C at the asymmetric 22° grain boundary (10 -9 -1 7)/(5 -11 6 7) in hcp Ru, lowest arrangement found, 6.75 solute atoms per nm²
functional: r2SCAN meta-GGA
shortest C-Ru distance: 1.95 Å
mean Bader charge of the C solute atoms: -0.79 e
mean Voronoi volume of the C solute atoms: 9.8 Å³